amorphous In-Ga-Zn oxide (In:Ga:Zn = 1:2:1), O atom (bonded to 2 Ga and 1 Zn; 2.91 Å from the defect) at an O vacancy holding one H (charge -1; as H on metal; the missing O was bonded to 1 In and 2 Zn; nearest metals Zn at 1.7 Å, Zn at 1.9 Å, In at 2.3 Å, Ga at 3.3 Å and Ga at 3.7 Å) by LAK on r²SCAN geometries (remark: such values missed their lab check; a learned potential made the glass; metals trap two of the electrons, and in HSE06 such forms are almost never as stable as charge +1) → quadrupole coupling C_Q of ¹⁷O 5.49 MHz
monoclinic HfO2 in P21/c, vacancy–sulfur complex (VO–SO), O sites with 3 Hf ligands, mean bond length 2.08 Å, and 3 Hf ligands, mean bond length 2.08 Å, net spin moment 1 μB when the charge is +3 and 0 μB when it is +2, metastable geometry at charge +2 by HSE06 (remark: it has rearranged away from the named sites; one charge is never the lowest (negative U); the host also self-traps holes; such barriers missed their lab check, and real ones can be far lower) → classical capture barrier from the configuration-coordinate curves (hole capture at charge +2) 0.00 eV, Marcus capture barrier (hole capture at charge +2) 0.00 eV
clean (11-20) surface of the 4H polytype of SiC, Cl atom (bonded to Hf; Cl-Hf 2.33 Å) of intact adsorbed HfCl4, surface coverage 0.93 nm⁻² by HSE06 ΔSCF on r²SCAN+rVV10 geometries (remark: not checked against measurements) → core-level Cl 2p3/2 binding-energy shift (relative to Cl bonded to Hf in gaseous HfCl4) -1.60 eV
a-Si3N4 with 4.3 F/nm² and 4.3 NH/nm², C atom (bonded to H and 2 C; one of 3 alike) of intact adsorbed pyridine, surface coverage 0.86 nm⁻² by r²SCAN ΔSCF on r²SCAN+rVV10 geometries (remark: not checked against measurements; one small patch, and a learned potential made the glass; the surface is metastable, as it has a lower form) → initial-state part of the C 1s shift (relative to C bonded to H and 2 C in gaseous pyridine, a mean over 3 such atoms) 1.61 eV